Computed values

Formula	Space group	System	Functional	Remark	Result
CH$_{3}$CH(CH$_{2}$)CH$_{2}$* → CH$_{3}$C(CH$_{2}$)CH$_{2}$* + H* on Al/Ir-terminated IrAl(110)	-	-	optB88-vdW//rev-vdW-DF2	not checked against measurements	surface reaction energy ΔE, each adsorbate in its own cell -0.51 eV
dissociation of adsorbed CH$_{2}$C(C)CH$_{2}$ into adsorbed CH$_{2}$C(C)CH and H on Mo(111)	-	-	rev-vdW-DF2	this method missed its lab check	barrier height from the adsorbed reactant to the transition state 0.49 eV
m-hafnium oxide	-	gold on the hafnium site, total magnetic moment 1 μB for q = -2 and 0 μB for q = -3	HISS + one-dimensional multiphonon theory with HSE06 coupling	it has rearranged away from the named sites; the carrier changes its orbital on the way; one vibration describes it poorly; the host also self-traps holes; from an extrapolated curve; near or past the s-wave limit, so it only shows fast capture; depends on where the coupling is taken; such values missed their lab check badly, and real capture can be far faster	direct multiphonon hole capture cross-section at 300 K, charge state -3 3.5e-16 cm²
reaction Al(N(CH3)2)(Cp)* → Al(N(CH3)2)* + (Cp)* on Al-terminated θ-CuAl2(001)	-	-	rev-vdW-DF2	this method missed its lab check	barrier height from the adsorbed reactant to the transition state 0.56 eV
germanium (100) surface in the 2×1 reconstruction with one hydrogen atom at each end of every dimer	-	etch step (*Ge)2(*GeH)GeH + HCl(g) → (*Ge)2(*GeH)GeCl + H2(g) (HCl replacing H), supercell cross-section 1.28 nm²	transition-state theory on HSE06-D3(BJ)//r2SCAN+rVV10 with a ωB97M-V cluster correction	r2SCAN+rVV10 missed its lab check on barriers	log10 of the rate of passage through the TS in s⁻¹ per free site from the gas-phase reactant at 1 Torr and 25 °C -14.9; log10 of the rate of passage through the TS in s⁻¹ per free site from the gas-phase reactant at 1 Torr and 250 °C -6.8; log10 of the rate of passage through the TS in s⁻¹ per free site from the gas-phase reactant at 1 Torr and 600 °C -2.4; common logarithm of the rate coefficient in s⁻¹ for crossing the barrier from the adsorbed state at 25 °C -8.9; common logarithm of the rate coefficient in s⁻¹ for crossing the barrier from the adsorbed state at 250 °C 0.4
amorphous Si$_{3}$N$_{4}$ surface with 4.3 NH$_{2}$ nm⁻² and 4.3 NH nm⁻²	-	reaction N-H* + MoCp2H2 → N-MoH2(C5H5)* + CpH (MoCp2H2 = bis(cyclopentadienyl)dihydridomolybdenum), simulation cell cross-section 1.16 nm²	ωB97M-V//r2SCAN+rVV10	r2SCAN+rVV10 missed its lab check on barriers; its edge-sharing tetrahedra may be unusually reactive; one patch of a glass that a learned potential made; the slab has a lower form	ΔE‡ (from the adsorbed state) 2.75 eV; E$_{TS}$ relative to the separated reactants 1.79 eV
vanadium nitride (VN)	P-6m2	migration of the cobalt interstitial	r2SCAN meta-GGA	not checked against measurements	migration barrier in all three dimensions 2.69 eV; E$_{sol}$ of Co at the highest saddle point (μ_Co = E$_{bulk}$) 10.13 eV
WC	P-6m2	Co migration by the vacancy mechanism, on C's site, paired with a vacancy of C	RPBE on r2SCAN geometries	not checked against measurements	binding energy of the solute–vacancy pair (positive values mean binding) 0.90 eV
hafnium silicate (HfSiO$_{4}$)	I4$_{1}$/amd	oxygen–hafnium divacancy, charge -3, spin 1/2, about Cs symmetry, nucleus: Hf with 7 O at 1.97 to 2.28 Å, 3.11 Å from the atom with the most spin	HSE06 hybrid DFT	the isotropic part lacks core polarization	smallest-magnitude principal value of the ¹⁷⁷Hf hyperfine tensor 1.21 MHz; ¹⁷⁷Hf A-tensor eigenvalue of intermediate magnitude 1.41 MHz; principal component of A(¹⁷⁷Hf) with the largest absolute value 8.54 MHz
reaction H$_{2}$O$_{2}$ + GeH$_{2}$F(GeH$_{3}$) → H$_{2}$O + GeH$_{2}$F(OGeH$_{3}$) in aqueous solution	-	undissociated species, c = 1 mol/L, pure H2O as implicit solvent only	PBE0-D3(BJ)/SMD//B3LYP-D4	checked against only a few measurements	reaction free energy at 25 °C -351.0 kJ mol⁻¹
Si$_{3}$N$_{4}$ layer on the (001) surface of silicon	-	N atom (bonded to 3 Si at 1.74 to 1.76 Å; 5.9 Å from the defect's centre; 0.8 Å into the amorphous Si3N4 from the interface) at a Si vacancy with added 2 H (charge 0; 4.3 Å into the Si from the interface) in a stack	HSE06 ΔSCF	atoms' shifts narrowly missed their lab check; one small model of the interface	E$_{B}$(N 1s, with defect) − E$_{B}$(N 1s, same atom without defect) -0.01 eV
electron-induced dipolar dissociation of gaseous SnF$_{2}$(OH) into SnF$_{2}$⁺ and OH⁻	-	-	CCSD(T)//ωB97X-D3(BJ)	not checked against measurements	thermochemical threshold E$_{th}$(0 K) 10.96 eV
dangling bond on an N atom bonded to three Ga, near SiO$_{2}$/polar-Al$_{0.25}$Ga$_{0.75}$N interfaces	-	0.9 Å into the Al0.25Ga0.75N from interface 2, the N face, (000-1), of Al0.25Ga0.75N against SiO2, total charge +1, reaction: N-H + H on an anion → bare N + H2	r2SCAN meta-GGA	one path at one site in one model; a lower spin state wasn't relaxed; not checked against measurements	saddle-point energy referenced to the lone neutral dangling bond, a free H$_{2}$ molecule and a hole at the Al$_{0.25}$Ga$_{0.75}$N VBM 0.62 eV
gas-phase dissociative electron attachment e⁻ + InMe3(SMe2) → InMe2(SMe2) + CH3⁻	-	-	B2GP-PLYP-D3(BJ)//ωB97X-D3(BJ)	not checked against measurements	thermochemical threshold E$_{th}$(0 K) 2.81 eV
the reaction CHCHCHCHCCHC* → CCHCHCHCCHC* + H* on Rh(111)	-	-	harmonic transition-state theory on r2SCAN+rVV10//rev-vdW-DF2	the same calculation in rev-vdW-DF2 missed its lab check on barriers; the slab's lower magnetic state isn't used	log10 of the forward rate coefficient in s⁻¹ at 200 °C 10.4; log10 of the forward rate coefficient in s⁻¹ at 300 °C 10.9; log10 of the forward rate coefficient in s⁻¹ at 400 °C 11.3; log10 of the reverse reaction rate per site in s⁻¹ at unit coverages and 300 °C 7.5
the gas-phase dissociation TaCl(OH) → TaCl + OH	-	-	r2SCAN-D4//ωB97X-D3(BJ)	not checked against measurements; includes a large, rough spin-orbit shift; a ground state's spin is unsure	ΔE$_{diss}$(0 K) 5.87 eV
cleavage of the RuH(PF$_{3}$)$_{3}$–PF$_{3}$ bond in gas-phase RuH(PF$_{3}$)$_{4}$	-	-	ωB97M-V//ωB97X-D3(BJ)	not checked against measurements	ΔE$_{diss}$(0 K) 1.74 eV
amorphous In-Ga-Zn oxide (In:Ga:Zn = 1:3:2)	-	Ga atom (bonded to 4 O; 3.87 Å from the defect) at an O vacancy (charge 0; the missing O was bonded to 1 In, 1 Ga and 1 Zn; nearest metals Zn at 1.7 Å, In at 2.0 Å, Ga at 2.6 Å, Zn at 3.2 Å and Ga at 3.6 Å)	LAK on r2SCAN geometries	such values missed their lab check; a learned potential made the glass; the sign means little, as η is near 1	nuclear quadrupole coupling constant C_Q of ⁷¹Ga 8.8 MHz
an isolated pair of neutral I and Ba atoms	-	lowest electronic state found, relative to the separate atoms	scalar-relativistic PBE0	not checked against measurements	pair interaction energy at an interatomic distance of 2.4 Å -0.755 eV; pair interaction energy at an interatomic distance of 2.6 Å -2.575 eV
InAl$_{7}$N$_{8}$	Cm	tungsten on the aluminum site, chemically ordered alloy, 4b site, 4 N neighbors, mean bond length 1.90 Å	r2SCAN with HSE06 band edges	-	zero-phonon energy for hole capture at a centre of charge +1 2.28 eV; reorganisation energy λ for hole capture by a centre of charge +1 0.74 eV; mean phonon energy of the q → q + 1 hole-capture transition with q = +1 83 meV; lower limit of the Huang-Rhys parameter for hole capture at q = +1 9.0; classical barrier for nonradiative hole capture in charge state +1 0.79 eV; emission linewidth at 300 K for hole capture by the +1 charge state 0.61 eV
outward diffusion of H at the Al-terminated Al3Ti(110) surface	-	1.4 H atoms/nm², from its most stable site 2.15 to 4.3 Å deep to that up to 2.15 Å deep, no tunneling	rev-vdW-DF2 + harmonic transition-state theory	not checked against measurements	log10 k (k in s⁻¹) at 200 °C 10.7; log10 k (k in s⁻¹) at 300 °C 11.1; log10 k (k in s⁻¹) at 400 °C 11.4
TaSi2	P6222	interstitial F, another low site, F next to 2 Si and 1 Ta, 1.16 Å from the nearest ideal Si site	r2SCAN meta-GGA	-	shortest F-Si interatomic distance 1.80 Å; shortest F-Ta interatomic distance 2.12 Å
pseudomorphic Pt on Rh(110)	-	-	DFT (PBEsol)	the same calculation in r2SCAN+rVV10 missed its lab check on wetting; the program warned about an electronic state	energy released per atom on forming the first monolayer from free gas-phase atoms (positive if exothermic) 6.74 eV
amorphous indium gallium zinc oxide with an atomic ratio of In:Ga:Zn = 1:1:4	-	Zn atom (neighbours O at 1.95, 1.96 and 2.00 Å; H at 1.58 Å; nearest metal Zn at 2.81 Å; 1.58 Å from the defect) at an O vacancy holding one H (charge -1; as H on metal; the missing O was bonded to 4 Zn; nearest metals Zn at 1.5 Å, Zn at 1.7 Å, In at 2.1 Å, Zn at 2.7 Å and Zn at 3.3 Å)	r2SCAN meta-GGA	such values missed their lab check; a learned potential made the glass; it may ionize in a larger cell; metals trap two of the electrons, and in HSE06 such forms are almost never as stable as charge +1; the sign means little, as η is near 1	⁶⁷Zn quadrupole coupling constant (C_Q) 14.2 MHz; electric-field-gradient (EFG) asymmetry η 0.98